Simulation summary

## gas-phase ion-pair formation e⁻ + Pt(MeCp)Me2 → Pt(MeCp)Me⁺ + CH3⁻ + e⁻
r²SCAN-D4//ωB97X-D3(BJ) results
remark: not checked against measurements
thermochemical threshold energy at 0 K: 9.33 eV

## electron-impact dissociative attachment of SnFI₂ gas forming SnFI and I⁻
B2GP-PLYP-D3(BJ)//ωB97X-D3(BJ) results
remark: not checked against measurements
thermochemical threshold energy at 0 K: -2.08 eV

## gas-phase dissociative ionization e⁻ + SiEtCl3 → SiCl3⁺ + C2H5 + 2 e⁻
B2GP-PLYP-D3(BJ)//ωB97X-D3(BJ) results
remark: not checked against measurements
thermochemical threshold energy at 0 K: 11.64 eV

## gas-phase dissociative ionization e⁻ + Ru(EtCp)Me(CO)2 → Ru(EtCp)Me(CO)⁺ + CO + 2 e⁻
PBE0-D3(BJ)//ωB97X-D3(BJ) results
remark: not checked against measurements
thermochemical threshold energy at 0 K: 9.25 eV

## the gas-phase dissociative electron attachment e⁻ + Si(OtBu)3 → Si(OtBu)2 + OtBu⁻
B2GP-PLYP-D3(BJ)//ωB97X-D3(BJ) results
remark: not checked against measurements
thermochemical threshold energy at 0 K: 1.23 eV

## the gas-phase dissociative electron attachment e⁻ + InMe(OH) → InMe + OH⁻
PBE0-D3(BJ)//ωB97X-D3(BJ) results
remark: not checked against measurements
thermochemical threshold energy at 0 K: 0.85 eV

## gas-phase electron-impact dissociative ionization YCl₂I + e⁻ → I⁺ + YCl₂ + 2e⁻
ωB97M-V//ωB97X-D3(BJ) results
remark: not checked against measurements; includes a large, rough spin-orbit shift
thermochemical threshold energy at 0 K: 14.13 eV

## gas-phase negative-ion formation process SeH + e⁻ → H + Se⁻
CCSD(T)//ωB97X-D3(BJ) results
remark: not checked against measurements
thermochemical threshold energy at 0 K: 1.21 eV

## the gas-phase dissociative ionization e⁻ + Nb(NMe2)3 → Nb(NMe2)2 + NMe2⁺ + 2 e⁻
ωB97M-V//ωB97X-D3(BJ) results
remark: not checked against measurements; a ground state's spin is unsure; the ion is taken intact, though it has a lower isomer
thermochemical threshold energy at 0 K: 12.20 eV

## the gas-phase dissociative ionization e⁻ + ZnMe(nPr) → ZnMe + nPr⁺ (rearranged) + 2 e⁻
r²SCAN-D4//ωB97X-D3(BJ) results
remark: not checked against measurements
thermochemical threshold energy at 0 K: 9.93 eV

## gas-phase dissociative electron attachment e⁻ + YCl2(NHMe) → YCl2 + NHMe⁻
CCSD(T)//ωB97X-D3(BJ) results
remark: not checked against measurements
thermochemical threshold energy at 0 K: 3.63 eV

## SiCl(CO)⁺ + Cl + 2e⁻ channel in electron ionization of gaseous SiCl₂(CO)
CCSD(T)//ωB97X-D3(BJ) results
remark: not checked against measurements
thermochemical threshold energy at 0 K: 11.29 eV

## gas-phase dissociative ionization e⁻ + PH2(OtBu) → PH2 + OtBu⁺ (rearranged) + 2 e⁻
r²SCAN-D4//ωB97X-D3(BJ) results
remark: not checked against measurements
thermochemical threshold energy at 0 K: 8.99 eV

## gas-phase electron-impact dissociative ionization SiHBr₂I + e⁻ → I⁺ + SiHBr₂ + 2e⁻
ωB97M-V//ωB97X-D3(BJ) results
remark: not checked against measurements
thermochemical threshold energy at 0 K: 13.36 eV

## capture of a free electron by vapor-phase Sn(SH)₂ with dissociation to Sn(SH)⁻ + SH
B2GP-PLYP-D3(BJ)//ωB97X-D3(BJ) results
remark: not checked against measurements
thermochemical threshold energy at 0 K: 2.01 eV

## electron-induced heterolysis AsH(OH) → AsH⁺ + OH⁻ in the gas phase
r²SCAN-D4//ωB97X-D3(BJ) results
remark: not checked against measurements
thermochemical threshold energy at 0 K: 11.41 eV